AlNb2ScTe6 [Pmn21] by r²SCAN+rVV10 -> mass per unit volume 6.23 g/cm³, cohesive energy per atom 4.40 eV per atom, electronic DOS g(E_F) 0.261 per eV per atom
Au3Ni2Y [P-3m1] by r2SCAN -> mass per unit volume 13.15 g/cm³, energy above the convex hull of competing phases 195 meV/atom, cohesive energy per atom 4.26 eV per atom, electronic DOS g(E_F) 0.62 per eV per atom
BiSc3Te6 [Fdd2] by r²SCAN+rVV10 -> mass per unit volume 5.86 g/cm³, energy above the convex hull of competing phases 26 meV/atom, cohesive energy per atom 4.14 eV per atom
CsGe [P-43n] by r2SCAN -> mass per unit volume 4.19 g/cm³, energy above the convex hull of competing phases -164 meV/atom, cohesive energy per atom 2.60 eV per atom; vs measured: density 4.28 g/cm³ (cubic)
Au3MoP2 [Cm] by r²SCAN+rVV10 -> mass per unit volume 12.89 g/cm³, energy above the convex hull of competing phases 52 meV/atom, cohesive energy per atom 4.33 eV per atom, electronic DOS g(E_F) 0.26 per eV per atom
La2O5Sn [P-3m1] by r²SCAN+rVV10 -> mass per unit volume 6.55 g/cm³, energy above the convex hull of competing phases 130 meV/atom, cohesive energy per atom 6.29 eV per atom
Ni3P3V [P21/m] by r²SCAN+rVV10 -> mass per unit volume 6.12 g/cm³, energy above the convex hull of competing phases 125 meV/atom, cohesive energy per atom 4.85 eV per atom, electronic DOS g(E_F) 0.52 per eV per atom
Cu3NiO5 [C2/m] by r²SCAN+U -> mass per unit volume 5.74 g/cm³, energy above the convex hull of competing phases 96 meV/atom, electronic DOS g(E_F) 0.24 per eV per atom
Ge6Ni [P-3m1] by r2SCAN -> mass per unit volume 5.80 g/cm³, energy above the convex hull of competing phases 41 meV/atom, cohesive energy per atom 4.02 eV per atom, electronic DOS g(E_F) 0.14 per eV per atom
Ni3Sc3Y2 [P-3m1] by r2SCAN -> mass per unit volume 4.99 g/cm³, energy above the convex hull of competing phases 122 meV/atom, cohesive energy per atom 4.51 eV per atom, electronic DOS g(E_F) 0.77 per eV per atom
CdHoMnO6Sc [P-1] by r²SCAN+U -> mass per unit volume 7.03 g/cm³, energy above the convex hull of competing phases 21 meV/atom
Mg2SbI [Cmcm] by r²SCAN+rVV10 -> mass per unit volume 3.81 g/cm³, cohesive energy per atom 2.65 eV per atom